Simulation summary

zinc platinum oxide (ZnPtO3) (R3c, no. 161), temperature: 300 by HSE06 → lattice part of the thermal conductivity parallel to c at room temperature (Boltzmann transport theory, HSE06 hybrid DFT) 18.56 W/m·K